First-principles data

HSE06-D3//r2SCAN+rVV10 run on CoCp2 adsorbed on α-quartz SiO2(0001) with 9.7 geminal silanols per nm², coverage 0.70 per nm², intact (remark: the same calculation in r2SCAN+rVV10 missed its lab check) finished: adsorbate binding energy Eb (more negative = stronger binding) = -0.47 eV
rev-vdW-DF2//r2SCAN+rVV10 run on Sn(NMe2)4 adsorbed on Si(100)-(2×1), with one H on each dimer atom, coverage 0.85 per nm², intact (remark: not checked against measurements; at best metastable, as a reacted form is lower in r2SCAN+rVV10) finished: adsorbate binding energy Eb (more negative = stronger binding) = -0.60 eV